Formula; Symmetry; Case; Theory; Remark; Average transverse strain [%]
CeCoNiAs2; P4/nmm; uniaxial strain ε = -1.2% along [110]; r2SCAN meta-GGA; -; 0.407
ordered CdS0.25Se0.5Te0.25; P-4m2; uniaxial strain ε = -1% along [001]; HSE06 hybrid DFT; -; 0.389
Pd9CuSn2; P4/mmm; uniaxial strain ε = +2% along [110]; r2SCAN meta-GGA; -; -0.788
In3GaN3Sb; P3m1; uniaxial strain ε = +1% along [0001]; r²SCAN+rVV10; -; -0.072
Cu2CdHfSe4; I-42m; +0.5% uniaxial strain along [001]; HSE06 hybrid DFT; -; -0.196
YRh2P2; P4/nmm; uniaxial strain ε = -1% along [001]; r2SCAN meta-GGA; -; 0.362
CaAs; P-62m; uniaxial strain ε = -0.5% along [0001]; r2SCAN meta-GGA; -; 0.089
4H-Ge; -; uniaxial strain ε = +1% along [0001]; r2SCAN meta-GGA; -; -0.120
Hf2Pt2S3Se5; P3m1; +2% uniaxial strain along [1-100]; HSE06+D3; -; -0.556
Zr3Pd2NiAl3; P-62m; +0.5% uniaxial strain along [11-20]; r2SCAN meta-GGA; -; -0.172
W2TiS2Se4; P3m1; uniaxial strain ε = -1.2% along [11-20]; r²SCAN+D3(BJ); -; 0.211
In5GaAlN7; R3m; uniaxial strain ε = -1% along [0001]; r2SCAN meta-GGA; -; 0.200
1T-VTe2; P-3m1; uniaxial strain ε = -0.5% along [0001]; rev-vdW-DF2; -; 0.105
HfTe5; Cmcm; uniaxial strain ε = +1.5% along [001]; r²SCAN+D3(BJ); -; -0.364
Y4HfRh5; P4/mmm; uniaxial strain ε = +0.5% along [001]; r2SCAN meta-GGA; -; -0.143
ZrAs2O6F2; P-3m1; uniaxial strain ε = -1.2% along [0001]; HSE06+D3; -; 0.086
tetragonal perovskite KMnF3; I4/mcm; uniaxial strain ε = +3% along [001]; DFT (PBEsol); not the ground state; -1.028
Zr2Co2Sn; P4/mbm; +3% uniaxial strain along [001]; r2SCAN meta-GGA; -; -1.080
Nb2MoS2Se4; P3m1; uniaxial strain ε = +2.4% along [11-20]; rev-vdW-DF2; -; -0.544
Ta2Ru4CoNi; P4/mmm; uniaxial strain ε = -3% along [001]; r2SCAN meta-GGA; -; 1.310
Nb4Ga3; P6/mmm; uniaxial strain ε = -0.5% along [1-100]; r2SCAN meta-GGA; -; 0.148
MgPbP2; I-42d; uniaxial strain ε = +2.4% along [001]; HSE06 hybrid DFT; -; -0.867
PtCoO2; R-3m; uniaxial strain ε = -3% along [1-100]; r2SCAN meta-GGA; -; 0.831
Ti3Pd2PtIn3; P-62m; +2.4% uniaxial strain along [0001]; r2SCAN meta-GGA; -; -0.703
ZnS; P6_3mc; uniaxial strain ε = +1.5% along [1-100]; r2SCAN meta-GGA; -; -0.421
Hg3Zn3Se4Te2; P3m1; -1.5% uniaxial strain along [0001]; r2SCAN meta-GGA; -; 0.456
Al5As4Sb; I-4; +0.75% uniaxial strain along [001]; HSE06 hybrid DFT; -; -0.221
Cd3Zn5Se4Te4; R3m; -2.25% uniaxial strain along [0001]; r2SCAN meta-GGA; -; 0.658
rhombohedral BiAlO3; R3c; uniaxial strain ε = +1.2% along [11-20]; HSE06 hybrid DFT; -; -0.300
BaMgAgGa; R3m; +2.4% uniaxial strain along [0001]; r2SCAN meta-GGA; -; -0.321
Pt3S2Se2Te2; P3m1; uniaxial strain ε = +3% along [11-20]; r²SCAN+rVV10; -; -1.808
ordered Mg0.25Hg0.75S; R3m; uniaxial strain ε = -1% along [1-100]; HSE06 hybrid DFT; -; 0.356